Computed values

| Compound | Symmetry | System | experiment | Functional | Remark | Ionization energy [eV] |
|---|---|---|---|---|---|---|
| WMoS3Se | Cm | sheet, 1 layer | - | vdW-DF-cx | doubtful | 6.02 |
| SnSi$_2$CGe$_2$ (010) | Cm, #8 | d$_{slab}$ = 7.4 Å | - | DFT-PBE | - | 4.55 |
| 2H-MoTe$_2$ | P6$_3$/mmc, #194 | 2D sheet, 3L | MoTe2 (P63/mmc): ionisation energy = 4.9 eV ((0001) face, photoemission) | HSE06@PBE | - | 4.85 |
| scheelite ThGeO$_4$ (001) | - | d$_{slab}$ = 14.3 Å | - | DFT-PBEsol | - | 6.79 |
| InGaAlAs$_3$ (11$\bar{2}$0) | P3m1, #156 | d$_{slab}$ = 6.2 Å | - | DFT-PBEsol | - | 5.14 |
| SnSSe | Cm, #8 | 2D sheet, 1-layer slab | - | DFT (LDA) | - | 6.38 |
| Zn4S3Se | P3m1 | (11-20) surface, 3.8 Å film | - | DFT-PBEsol | - | 6.10 |
| HfSeS | P3m1, #156 | 2D sheet, 4L | - | DFT-PBE | doubtful | 5.61 |
| MgO (110) | F$\bar{4}$3m, #216 | d$_{slab}$ = 21.2 Å | MgO (Fm-3m): ionisation energy = 6.7 eV (MIES) | DFT-PBE | - | 5.52 |
| HfTiO4 | I-4m2 | (100) surface, 3.9 Å film | - | optB88-vdW | - | 7.50 |
| GaBP$_2$ (11$\bar{2}$0) | P3m1, #156 | d$_{slab}$ = 8.8 Å | - | DFT-PBE | - | 4.97 |
| PbSiGe$_2$ (010) | Cm, #8 | d$_{slab}$ = 4.2 Å | - | DFT (LDA) | - | 4.79 |
| wurtzite InSb (10$\bar{1}$0) | P6$_3$mc, #186 | d$_{slab}$ = 8.1 Å | InSb (F-43m): ionisation energy = 4.77 eV (photothreshold) | PBEsol+D3(BJ) | - | 4.59 |
| TlCl (001) | Fm$\bar{3}$m, #225 | d$_{slab}$ = 6.5 Å | - | PBE0@PBE | - | 6.72 |
| SnGe | P63mc | (10-10) surface, 7.4 Å film, hydrogen-capped | - | rev-vdW-DF2 | - | 4.70 |
| Sb$_2$Te$_3$ | R$\bar{3}$m, #166 | 2D sheet, 1-layer slab | - | DFT (LDA) | - | 5.13 |